| compound | symmetry | case | theory | remark | result | experiment |
|---|---|---|---|---|---|---|
| Mo4STe7 | Pm | - | rev-vdW-DF2 | - | harmonic average of the effective mass of holes over crystal directions 3.118 mₑ | - |
| WMo3Se2Te6 | Cm | uniaxial [010] strain of -1% | rev-vdW-DF2 | - | atomic volume 24.1 Å3/atom | - |
| Sn2GaTaO6 | P4/mmm | - | mBJ | doubtful | electron effective mass m* 0.54 mₑ | - |
| MoSeTe | - | sheet | HSE06 | - | computed band-gap energy 1.77 eV | - |
| InGa3Al2N6 | Pm | uniaxial [010] strain of -1% | PBEsol | - | electron effective mass m* 0.18 mₑ | - |
| CoNiCu | P3m1 | uniaxial [1-100] strain of -1% | PBE | - | DOS within ~0.2 eV of E_F 1.115 states/eV per atom; average Fermi velocity 2.928 10⁵ m/s; spin polarisation near the Fermi level -68.87 %; largest single-site spin moment (m_max) 1.649 μ_B; energy relative to the unstrained structure 0.726 meV per atom; stress along the uniaxial loading direction (positive for tension) -2.115 GPa | - |
| SiTe3O | Cm | - | rev-vdW-DF2 | - | DOS within ~0.2 eV of E_F 0.316 states/eV per atom | - |
| Nb3WO8 | Cmmm | - | SevenNet-0 (machine-learned potential) | doubtful: it relaxed to a cell whose proportions differ from the given one's by over 8%; without LO-TO splitting | highest phonon wavenumber at q = 0 (without LO–TO splitting) 587 cm⁻¹ | - |
| Hf2ZrTiS8 | P-42m | pressurized to 10 GPa | GW (G0W0@PBEsol) | - | computed band-gap energy 0.97 eV | - |
| MoVC | P3m1 | on the lattice of TaVC | r2SCAN | - | computed band-gap energy 0.00 eV | unstrained MoVC (hexagonal): band gap = 0 eV (a metal, no gap) |
| Re2S3Se | - | sheet | LDA | - | DOS within ~0.2 eV of E_F 0.241 states/eV per atom | - |
| bcc cobalt | - | - | r2SCAN | - | magnetic moment 1.90 μB per atom | saturation moment per atom = 1.41 μB (bcc) |
| manganese(II) sulfide | P63/mmc | uniaxial [0001] strain of -1.2% | PET-OMat-S (machine-learned potential) | - | energy relative to the unstrained structure 0.568 meV per atom; stress along the uniaxial loading direction (positive for tension) -1.034 GPa | - |
| MnFe2 | P-3m1 | -1.5% (10-10) biaxial strain | SevenNet-0 (machine-learned potential) | - | energy relative to the unstrained structure 1.070 meV per atom; half-trace of the in-plane stress tensor (compression negative) -0.764 GPa | - |
| LiO3Cl | Pnma | - | PBEsol | - | electron effective mass m* 2.30 mₑ | - |
| TiTaMo2 | P4/mmm | - | PET-OMAD-S (machine-learned potential) | - | softest optical mode frequency at q = 0 (negative if unstable) 113.8 cm⁻¹ | - |
| kotoite-type Mg3B2O6 | - | +1.5% biaxial (010) strain at constant perpendicular cell length | PBEsol | - | mean nearest-neighbour distance 1.580 Å; shortest bond length from Mg to its first coordination sphere 2.071 Å; longest Mg bond length in the first coordination shell 2.199 Å | - |
| NaInSe2 | R-3m | +1.2% uniaxial strain along [1-100] | PBEsol | without LO-TO splitting | highest phonon wavenumber at q = 0 (without LO–TO splitting) 199 cm⁻¹ | - |
| vanadium carbide | Fm-3m | fixed NbC cell | LDA | without LO-TO splitting | highest phonon wavenumber at q = 0 (without LO–TO splitting) 316 cm⁻¹ | - |
| CuScSn2O6 | Amm2 | - | r2SCAN | - | computed E_g^dir 0.504 eV | - |
| TaNbS2Se2 | - | nanosheet, uniaxial Δa/a_0 = -2%, with a the shortest lattice vector | PBEsol | - | vacuum work function 5.03 eV | - |
| molybdenum diselenide | - | nanosheet, +2% in-plane biaxial strain | PBEsol | - | ionization potential 5.45 eV | - |
| PdNiSn2 | Pmc21 | -3% uniaxial strain along [010] | PET-OMat-S (machine-learned potential) | - | atomic volume 18.3 Å3/atom | - |
| cubic calcium stannate | - | - | GW (G0W0@PBE) | - | computed E_g^dir 4.466 eV | - |